DFT results

Task: estimate the r²SCAN+rVV10//rev-vdW-DF2 result for MoO2I2* → MoO2I* + I* on Mo(110) with 5.3 × 10¹⁴ I atoms/cm² present beforehand (1.12 nm² cell) (remark: the same calculation in rev-vdW-DF2 missed its lab check on clean surfaces' barriers; the layer rearranges into a higher form than its reference, and a lower one may exist; no saddle, and the path may rise further).
Answer: barrier along the proposed path, relative to the adsorbed reactant 0.64 eV and E_max(proposed path) − E(gas-phase reactant) -3.06 eV